Computed values

When the orthorhombic Rb3Mg2ZnAs3(001) surface [Pmmn] is calculated with band alignment in G0W0 (on r2SCAN's bands), the G0W0 ionization potential is 2.27 eV and the E_vac − E_CBM (G_0W_0) is 0.32 eV.
We ran r2SCAN meta-GGA on cubic K4SnF3 [I-43m] and found that its net magnetic moment μ is 0.00 μ_B/atom.
When Sr13Nd3Al8Ta8O48 [F-43m] is calculated with r2SCAN meta-GGA (remark: 4f moments left out), the maximum atomic magnetic moment μ_max is 0.15 Bohr magnetons, the μ_0M_s is 0.03 T and the absolute spin polarisation at the Fermi level is 48 %.
We ran r2SCAN meta-GGA on triclinic MgMoO4 [P-1] and found that its formation enthalpy is -2.47 eV atom⁻¹. In experiments on MgMoO4 (C2/m), the formation enthalpy is -329.9 kcal/mol (298 K).
We ran r2SCAN meta-GGA on tetragonal Rb6W2O9 [I4/m] and found that its crystallographic density Dx is 4.56 g/cc, its decomposition energy (negative if stable) is 56 meV atom⁻¹ and its crystal binding energy relative to isolated atoms is 4.85 eV atom⁻¹.
When cubic Co2Zn3 [P4132] is calculated with r2SCAN meta-GGA, the atomic volume is 12.4 Å^3/atom.
When interstitial N in ThTiSi [I4/mmm] is calculated with r2SCAN meta-GGA, the N binding energy (one added atom) is 3.86 eV, the lattice volume expansion due to a single nitrogen interstitial is -0.2 Å³ and the change in total magnetization of the cell upon insertion of one N atom is 5.5 Bohr magnetons.
When the H_i defect in monoclinic Be2SnSiAs4 [Pc] is calculated with r2SCAN+rVV10, against HSE06's band edges, the donor level below the CBM is 0.85 eV, the acceptor transition level relative to the valence band maximum is 0.60 eV, the trap depth of the deepest defect level, relative to the nearest band edge is 0.60 eV and the H⁺ interstitial formation energy at the valence band edge is 1.32 eV.